Computed values

Ruddlesden-Popper Fe$_{2}$Sr$_{3}$O$_{6}$, interstitial oxygen (O$_\text{i}$) / r2SCAN+U / excess volume of the cell with one added O atom over the pristine cell 1.2 Å³ / total magnetic moment of the cell with one extra O atom relative to the pristine cell 0.91 μB
Zn$_{3}$Sr$_{2}$O$_{5}$ (Immm), interstitial oxygen (O$_\text{i}$) / r2SCAN / excess volume of the cell with one added O atom over the pristine cell 5.7 Å³ / total magnetic moment of the cell with one extra O atom relative to the pristine cell 0.00 μB